Simulation summary

At the r2SCAN molecular dynamics level, one impact of a neutral 25 eV He atom on pristine tungsten (100) surface (incident along the normal, on a line that passes 1.41 Å from W at the top and 1.74 Å from W at the top, slab at 0 K) (remark: not checked against measurements; one trajectory, not a mean) shows a kinetic energy of the reflected He of 20.28 eV, a share of its energy that the reflected He keeps of 81.1 %, an exit angle of the reflected He (from the normal) of 41 degrees and a scattering angle of the reflected He (from its incident direction) of 139 degrees.